First-principles data

B1 SSc by r2SCAN+SOC -> DOS near EF (about ±0.4 eV) 0.544 states/eV per atom
CoCu4Ni3 (P4mm, No. 99), neutral Co vacancy (VCo), supercell size: 32 atoms by PBEsol -> DOS near EF (about ±0.4 eV) 0.907 states/eV per atom, spin polarization near the Fermi level -47.63 %, net spin magnetic moment per cell 10.16 Bohr magnetons, highest spin magnetic moment among all atomic sites 1.745 Bohr magnetons
HfIrO6Sr2 (C2/m, No. 12) by r2SCAN -> DOS near EF (about ±0.4 eV) 0.332 states/eV per atom, spin polarization near the Fermi level -60.89 %, highest spin magnetic moment among all atomic sites 0.520 Bohr magnetons
Al2CoCu4 (R-3m, No. 166) by r2SCAN -> DOS near EF (about ±0.4 eV) 0.390 states/eV per atom, spin polarization near the Fermi level -23.86 %, highest spin magnetic moment among all atomic sites 1.354 Bohr magnetons
Fe3Te8 (R-3, No. 148) by PBEsol -> DOS near EF (about ±0.4 eV) 0.709 states/eV per atom, spin polarization near the Fermi level -24.85 %, highest spin magnetic moment among all atomic sites 0.466 Bohr magnetons
rock-salt InSe (Fm-3m), Sc substituting for In, 6.25% Sc by TASK (remark: doubtful: the k-mesh, or the interpolation on it, may be too coarse) -> DOS near EF (about ±0.4 eV) 0.374 states/eV per atom
D022 Al3Ta (I4/mmm, No. 139), Ni replacing Ta (NiTa), sublattice concentration 1/9 by AM05 -> DOS near EF (about ±0.4 eV) 0.233 states/eV per atom
Hf2WCr3 (R-3m), neutral Cr-on-Hf antisite, 24-atom cell by r2SCAN+rVV10 (remark: doubtful) -> DOS near EF (about ±0.4 eV) 0.671 states/eV per atom, net spin magnetic moment per cell 0.007 Bohr magnetons, highest spin magnetic moment among all atomic sites 2.947 Bohr magnetons
Cr4GaNiS8 (F-43m, No. 216) by LDA -> DOS near EF (about ±0.4 eV) 0.429 states/eV per atom, spin polarization near the Fermi level 61.04 %, highest spin magnetic moment among all atomic sites 2.952 Bohr magnetons
Mn2S8TiV (P-1, No. 2) by BEEF-vdW -> DOS near EF (about ±0.4 eV) 0.443 states/eV per atom, spin polarization near the Fermi level 28.01 %, highest spin magnetic moment among all atomic sites 2.940 Bohr magnetons
Ca2Pd3Si (R-3m, No. 166), Ga replacing Si (GaSi), sublattice concentration 1/4 by r2SCAN -> DOS near EF (about ±0.4 eV) 0.323 states/eV per atom
YbPtBi (F-43m) by PBEsol -> DOS near EF (about ±0.4 eV) 5.601 states/eV per atom
Al7RhRu6 (P4/mmm, No. 123) by AM05 -> DOS near EF (about ±0.4 eV) 0.697 states/eV per atom
Hf2Nb3C5 (C2/m), Ti substituting for Nb (site 1 of 2), 1 in 9 by PBEsol -> DOS near EF (about ±0.4 eV) 0.291 states/eV per atom
CNbV (P3m1, No. 156), Ge replacing C (Ge_C) (next to 6 V), sublattice concentration 1/12 by HSE06 -> DOS near EF (about ±0.4 eV) 0.373 states/eV per atom
Au6Cu5In (P2/m) by vdW-DF3-opt2 -> DOS near EF (about ±0.4 eV) 0.300 states/eV per atom